DFT results

[HSE06] orthorhombic Cu2TiSe2Te in #44 (remark: doubtful: it includes the strain energy of another functional's geometry): ΔHf = -0.6 eV atom⁻¹
[PBEsol] rhombohedral ZnGa2GeO6 in #146: ΔHf = -1.8 eV atom⁻¹